Computed values

Compound  Space group  Case  Theory  Remark  Result  measured
ordered Ba0.5Sr0.5O  P63/mmc  temperature: 300, carriers: holes, doping: 19  r²SCAN  -  longitudinal elastic stiffness given to AMSET 139 GPa  -
AlNaSi2S6  Cc  -  r²SCAN  -  volume 23.5 Å3/atom  -
Li2Si2O5  Ccc2  -  r2SCAN, at 0 K, by one route  -  spontaneous polarization 11.1 μC/cm²  -
PdCaLiGe  Pnma  -  r²SCAN  -  volume 21.3 Å3/atom  -
PbRa3O  Pm-3m  -  r2SCAN with spin-orbit coupling  -  E_inv (r2SCAN, negative for inverted bands) -0.70 eV  -
AuPt2Lu  P4/mmm  -  r²SCAN  -  magnetization M 0.00 Bohr magnetons per atom  -
GaAgCs2F6  P-3m1  -  r2SCAN+rVV10  -  crystallographic density Dx 5.38 g/cc; energy above the convex hull of competing phases 10 meV per atom; cohesive energy of the solid 4.05 eV/atom  -
Nb5Se4  I4/m  -  r²SCAN  -  crystallographic density Dx 7.60 g/cc; energy above the convex hull of competing phases 12 meV per atom; cohesive energy of the solid 5.50 eV/atom; Fermi-level density of states 0.53 per eV per atom  -
InAlSeS2  Cmc21  -  r2SCAN+rVV10  -  crystallographic density Dx 4.05 g/cc; energy above the convex hull of competing phases 29 meV per atom; cohesive energy of the solid 4.00 eV/atom  -
ZrInS3Cl  P21/m  -  r²SCAN  -  magnetization M 0.00 Bohr magnetons per atom  -
Ti3MoC4  R-3m  -  r²SCAN  -  volume 10.2 Å3/atom  -
TiNaON  Pbcm  -  r2SCAN, averaged at 300 K  -  average hole effective mass 0.21 m0  -
GaCoO3  R-3  -  r2SCAN+U  -  magnetization M 0.00 Bohr magnetons per atom  -
MnPSe3  R-3  -  r2SCAN+rVV10  -  crystallographic density Dx 4.58 g/cc; energy above the convex hull of competing phases -61 meV per atom; cohesive energy of the solid 3.53 eV/atom  -
zinc-blende SrO  F-43m  -  a calculation of effective masses (r2SCAN on HSE06's structure, without spin-orbit coupling)  -  lowest hole effective mass in any crystal direction 2.82 m0; highest hole effective mass in any crystal direction 2.82 m0; splitting between the top two valence bands at the VBM 0.67 eV; minimum interband spacing to the next-higher band over near-edge electron states 5.00 eV; minimum splitting between the top two valence bands near the VBM 0.00 eV  -
LaSbO4  Cmc21  -  HSE  -  magnetization M 0.00 Bohr magnetons per atom  -
LaCeTaO6  P321  -  r²SCAN  without LO-TO splitting  ω_max(Γ) 748 1/cm  -
NbHg2OF5  P1  -  r2SCAN+D4  -  crystallographic density Dx 6.60 g/cc; energy above the convex hull of competing phases -38 meV per atom  -
Sc2LuLaO6  Pmn21  -  r²SCAN  -  heat of formation -3.81 eV/atom  -
PtV3O  Pm-3m  -  r²SCAN  -  volume 12.6 Å3/atom  -
SiNCl  Pmmn  -  r2SCAN+D4  -  lowest optic-mode frequency ω_opt,min 127 1/cm; top of the phonon spectrum at Γ with the LO–TO correction applied 1018 1/cm; total hyperbolic bandwidth 533 1/cm  -
ScAgCs2F6  Fm-3m  -  r²SCAN  -  ε(0) 8.4  -
BaSi3  P63/mmc  -  r²SCAN  -  crystallographic density Dx 3.92 g/cc; energy above the convex hull of competing phases 116 meV per atom; cohesive energy of the solid 4.24 eV/atom; Fermi-level density of states 0.34 per eV per atom  -
NbTe2  Fd-3m  -  r2SCAN+rVV10  -  crystallographic density Dx 7.10 g/cc; energy above the convex hull of competing phases 117 meV per atom; cohesive energy of the solid 4.36 eV/atom; Fermi-level density of states 0.67 per eV per atom  NbTe2 (C2/m): density 7.62 g/cm³